DFT results

We ran r2SCAN on OsIrSiP3 [Pm] and found that its formation energy is -0.58 eV atom⁻¹.
We ran r2SCAN+rVV10 on BiSbO3(SeO4) [R-3] and found that its theoretical band gap is 3.10 eV.
We ran HSE06 on Cs2ZrO3 [Cmcm] and found that its formation energy is -2.49 eV atom⁻¹.
When a (012)-oriented Cr3Nb9S16 surface [P21] is calculated with r2SCAN, the E_surf is 1.27 J m-2.
We ran derived from a search for surface states (r2SCAN) on IrSiSe [P21/c] and found that its surface-to-bulk band gap ratio (semilocal DFT) is 72 %.
We ran r2SCAN on Sr2Ni2GeP [Cmc21] and found that its density ρ is 5.06 g/cm^3, its signed distance to the hull of all other phases (positive above) is 7 meV/atom, its E_coh is 4.13 eV atom⁻¹ and its DOS at the Fermi level is 0.41 per eV per atom.
We ran r2SCAN on WMo2Se6 [Cmcm] and found that its density ρ is 7.21 g/cm^3, its signed distance to the hull of all other phases (positive above) is -3 meV/atom and its E_coh is 4.53 eV atom⁻¹.
When a (0001)-oriented MoAlSi surface [P3212] is calculated with r2SCAN, the work function is 4.08 eV.
We ran r2SCAN+rVV10 on LiGaGeSe4 [I-4] and found that its compression modulus is 31 GPa.
We ran r2SCAN on HoNi4As2 [P42/mnm] and found that its modulus of elasticity in shear is 70 GPa and its elastic modulus is 184 GPa.
When Ra3MgAu5 [Pmmn] is calculated with r2SCAN, the modulus of elasticity in shear is 17 GPa and the elastic modulus is 45 GPa.
We ran HSE06 with spin-orbit coupling where it matters, at 300 K on Al4Ge3O12 [C2/c] and found that its HSE06 electron DOS mass is 0.41 m0.